Calculated properties

Q: What does GGA-PBEsol give for neutral antisite Sb on the P sublattice in rhombohedral Al5PAs2Sb2 [#160] (70-atom cell, from the pure elements)?
A: The defect formation enthalpy ΔH_f is 0.64 eV.

Task: estimate the BLYP result for tetragonal zircon bismuth orthovanadate [#141].
Answer: calculated widest band gap in the vicinity of the Fermi level 2.575 eV and calculated occupied-unoccupied gap 2.575 eV